DFT results

Sc2Te2S [C2/c] / PBEsol / ΔHf -1.4 eV per atom
InAl7N5As3 [#6] / LDA / ΔHf -0.8 eV per atom